First-principles data

Task: estimate the HSE result for a (100) film of PdAgF4 (about 11 Å thick ({110} on the underlying tetragonal axes)).
Answer: density of states within about 0.2 eV of the Fermi energy 0.117 states/eV per atom